ZnCdHgO3 (space group C2/m) by DFT-PBEsol → mean nearest-neighbour (NN) distance of cadmium for a coordination number of 6 2.291 angstrom, mean nearest-neighbour (NN) distance of zinc for a coordination number of 6 2.183 angstrom